Calculated properties

- Na2 Nb2 O3 Te3 in R3m: MACE-MPA-0 (machine-learned potential) wavenumber of the lowest-lying optical phonon at the Brillouin zone centre (negative if imaginary) -72.73 cm-1
- HfZrS4, sheet, +2.4% uniaxial strain along a shortest lattice vector, other dimensions held: MACE-MPA-0 (machine-learned potential) wavenumber of the lowest-lying optical phonon at the Brillouin zone centre (negative if imaginary) 49.78 cm-1
- C2 Mo1 Si1 in P3m1, (0001) plane strained biaxially by +1.6%: PET-OMat-S (machine-learned potential) wavenumber of the lowest-lying optical phonon at the Brillouin zone centre (negative if imaginary) 130.9 cm-1
- Al2 As1 Sb1 in P$\bar{4}$m2: DFT-PBE wavenumber of the lowest-lying optical phonon at the Brillouin zone centre (negative if imaginary) 78.82 cm-1
- 1T-TiTe$_{2}$, (0001) plane strained biaxially by -0.8%: rev-vdW-DF2 wavenumber of the lowest-lying optical phonon at the Brillouin zone centre (negative if imaginary) 99.19 cm-1
- Al1 Ga3 N4 in P3m1, under uniaxial strain of -2.25% in the [11$\bar{2}$0] direction, other dimensions fixed: PET-OMAD-S (machine-learned potential) wavenumber of the lowest-lying optical phonon at the Brillouin zone centre (negative if imaginary) 99.20 cm-1
- stannite-type Cu$_{2}$ZnGeTe$_{4}$, +3% axial strain in the [001] direction: DFT-r2SCAN wavenumber of the lowest-lying optical phonon at the Brillouin zone centre (negative if imaginary) 56.34 cm-1
- GeSi2O6 in C2, +2% uniaxial strain along [100]: DFT-PBE wavenumber of the lowest-lying optical phonon at the Brillouin zone centre (negative if imaginary) 109.1 cm-1